Zr diffusion along the Σ7 (21-30)[0001] symmetric tilt grain boundary in hcp Ru | RPBE (remark: the same calculation in r2SCAN missed its lab check) | migration barrier of the pair of substitutional Zr and a vacancy on Ru sites (along [0001]): 2.59 eV | migration barrier of the pair of substitutional Zr and a vacancy on Ru sites (along [4-510]): 3.65 eV | migration barrier of the Zr interstitial or interstitialcy (along [4-510]): 4.83 eV